Simulation summary

We ran HSE12s on Cu4 Gd1 Sc1 (space group #58) (remark: doubtful: it includes the strain energy of another functional's geometry) and found that its energy relative to the Pmna order is -1.819 meV/atom.